DFT results

## AuGa₅Te₈ (#5)
r²SCAN+rVV10 results
calculated direct gap Eg,dir with spin-orbit coupling included: 0.09 eV

## CsPbCdCl5 (C2/c)
r²SCAN+rVV10 results
calculated direct gap Eg,dir with spin-orbit coupling included: 3.23 eV

## ScPaTi2O8 (I-4)
r2SCAN results
calculated direct gap Eg,dir with spin-orbit coupling included: 3.09 eV

## K₂SrMgBi₂ (#26)
r²SCAN+rVV10 results
calculated direct gap Eg,dir with spin-orbit coupling included: 0.13 eV

## Ca2UO5 (P21/c)
r2SCAN results
calculated direct gap Eg,dir with spin-orbit coupling included: 2.12 eV

## TlBrF (#6)
r²SCAN+rVV10 results
calculated direct gap Eg,dir with spin-orbit coupling included: 2.00 eV

## PdIBr (P21/c)
r²SCAN+rVV10 results
calculated direct gap Eg,dir with spin-orbit coupling included: 0.94 eV

## Ta₂FePtSn₂ (#122)
r2SCAN results
calculated direct gap Eg,dir with spin-orbit coupling included: 1.09 eV